Calculated properties

According to PBEsol, bulk diffusion of Cr in fcc Au (remark: the same calculation in r2SCAN missed its lab check) has a Cr_Au–V_Au pair migration barrier of 1.01 eV.